Simulation summary

1. Ge(110) with a full top-site H termination (one H per top Ge atom) after adsorbing 4.4 HF per nm², 1.36 nm^2 surface supercell: r2SCAN+rVV10 (remark: a rebuilt layer, which a real surface needn't reach; from a provisional projection) mean ICOHP per H-Ge bond, added H with 1 Ge neighbors -6.08 eV, average H–Ge ICOBI of added H atoms coordinated to 1 Ge 0.94